When randomly distributed Ag_Ni substitutional defects in NiSi (nickel monosilicide) (Pnma) (6.2 per 100 lattice sites, or 12% of the Ni sites) is calculated with r2SCAN on PBEsol geometries, the density of states at the Fermi level is 0.30 states/(eV atom).
We ran r²SCAN on a Zn atom (bonded to 4 O; 3.51 Å from the defect) at an O vacancy (charge 0; the missing O was bonded to 2 Ga and 1 Zn; nearest metals Ga at 1.5 Å, Ga at 1.7 Å, Zn at 2.0 Å, Zn at 3.5 Å and Ga at 3.6 Å) in amorphous In-Ga-Zn oxide (In:Ga:Zn = 1:1:2) (remark: not checked against measurements; a learned potential made the glass; with the core hole its sign may differ) and found that its Zn 1s binding energy shift in the initial-state approximation, relative to the Zn mean in the pristine film is 0.05 eV and its ΔEB(Zn 1s, initial state) with respect to the same site in the defect-free cell is 0.03 eV.
We ran HSE06 on a Si dangling bond (backed by two O and one Si) with added SH near the interface of SiO2 on Si0.75Ge0.25(110) strained to Si (1.4 Å into the amorphous SiO2 from interface 1) (remark: one site in one model; the site was built around H, so may be tight; a lower structure may be missing; its depth differs with its charge; not checked against measurements) and found that its binding energy of SH at the defect relative to a free SH radical (positive if bound), same charge 0 before and after is 2.97 eV, its binding energy (positive if bound) relative to a free SH radical, Fermi level at the VBM of Si0.75Ge0.25 is 2.62 eV, its passivation energy relative to a free SH radical (positive for binding), mid-gap Fermi level in Si0.75Ge0.25 is 2.97 eV and its ΔEb (positive if bound) relative to a free SH radical for EF = E_CBM(Si0.75Ge0.25) is 2.97 eV.
We ran HSE06-D3(BJ)//r2SCAN+rVV10 on the reaction Zn-O-H* + TiCl4 → Zn-O-TiCl3* + HCl (next cycle's ligand exchange; following O-H* + ZnMe2 → O-ZnMe* + CH4 and then O-ZnMe* + H2O → O-Zn(OH)* + CH4; the grafted Zn is bonded to one O and one OH of the surface) on α-cristobalite SiO2(101) surface with 4.9 single silanol groups/nm² (1.63 nm² cell) (remark: other bonds change too) and found that its computed E_gap (thin slab, incl. surface states, TS) is 3.32 eV.
We ran collision-limit rate theory on PW6B95-D3(BJ)//ωB97X-D3(BJ) on the gas-phase abstraction reaction Al(CH3CH(CH3)O)(CH3)2 + Cl → Al(CH3CH(CH2)O)(CH3)2 + HCl (remark: no saddle was found, and the real rate may be far lower; the pair may be trapped as a complex) and found that its log10 rate constant (upper bound, cm3 molecule-1 s-1, 100 °C, high-P limit) is -9.4, its log10 rate constant (upper bound, cm3 molecule-1 s-1, 200 °C, high-P limit) is -9.3, its log10 rate constant (upper bound, cm3 molecule-1 s-1, 300 °C, high-P limit) is -9.3 and its log10 rate constant (upper bound, cm3 molecule-1 s-1, 400 °C, high-P limit) is -9.3.
We ran r2SCAN on r2SCAN+rVV10 geometries on the reaction Si-Si + NH3 → Si-NH2 + H-Si of one molecule with one Si-Si bond in non-crystalline SiOₓ of composition x = 1.75 (Si40O70 cell) (at one 2.31 Å bond picked as typical, with the attacked Si bonded to 3 O and 1 Si, and the leaving Si to 3 O and 1 Si at angles of 104°, 112° and 113° to the bond) (remark: barely checked against measurements; the glass is a bond-switching model; other bonds change too; probably about 0.2 eV too low, to judge by coupled cluster on molecules; includes the molecule's move from another atom, where it may react more easily) and found that its Ea (from the molecule's lowest state next to the bond) is 2.88 eV.
We ran r2SCAN with semicore states on a Ga atom (bonded to 4 O at 1.84 to 1.91 Å) in amorphous In-Ga oxide (In:Ga = 2:1) (defect-free, quenched sample 8) (remark: such values missed their lab check; a learned potential made the glass) and found that its ⁷¹Ga NMR quadrupolar coupling parameter C_Q is 13.0 MHz.
We ran r²SCAN on SiC (silicon carbide) (F-43m) (in shear on (110) along [001], other stresses relaxed) and found that its linear-elastic shear modulus is 263 GPa.
When an O atom (bonded to 3 In at 2.12 to 2.20 Å) in a-In–Ga–Zn–O with cation ratio In:Ga:Zn = 2:1:1 (defect-free, quenched sample 8) is calculated with LAK on r2SCAN geometries (remark: such values missed their lab check; a learned potential made the glass), the C_Q(¹⁷O) is 4.49 MHz.
When interstitial F at the coincidence interface of B20 CoSi(001) with two sheets of graphene (one solute atom per 0.77 nm², matched at 4:15 surface cells, rotated by 15°, graphene strained by 0.8% and -3%) is calculated with rev-vdW-DF2 (remark: the same calculation in r2SCAN missed its lab check; an idealized interface, with no sites tried inside the graphene; the interface was relaxed in a higher electronic state), the change in ideal work of separation per segregant atom, Rice-Wang thermodynamic model, segregant on the CoSi fracture surface (negative if embrittling) is -0.88 eV.
We ran transition-state theory with Eckart tunneling on r2SCAN-D4//ωB97X-D3(BJ) (ωB97X-V for some structures) on the gas-phase reaction Ru(cymene) + C6H5OH → RuH(OC6H5)(cymene) (second reactant: a molecular model of a phenolic hydroxyl; surface modeled: an oxidised carbon mask, or a resist; cymene: p-cymene) (remark: not checked against measurements; another of the model's groups binds in the highest saddle, which may lie too low; needs a change of spin, so may be far slower; another path, which needs no crossing of spins, may set the rate; overstated, as the saddle lies below the reactants) and found that its common logarithm of the limiting high-pressure second-order rate constant in cm³/(molecule·s) at 100 °C via the singlet pathway is -9.6, its common logarithm of the limiting high-pressure second-order rate constant in cm³/(molecule·s) at 200 °C via the singlet pathway is -9.5, its common logarithm of the limiting high-pressure second-order rate constant in cm³/(molecule·s) at 300 °C via the singlet pathway is -9.5 and its common logarithm of the limiting high-pressure second-order rate constant in cm³/(molecule·s) at 400 °C via the singlet pathway is -9.9.
We ran HSE06 on a Si dangling bond (backed by three Si, a centre of the Pb family) near the interface of SiO2 on Si(001) (model 2) (1.2 Å into the Si from interface 2, total charge 0, reaction: Si• + H2 → Si-H + H) (remark: one path at one site in one model; this method missed its lab check) and found that its energy of the separated products relative to the separated reactants is 1.13 eV.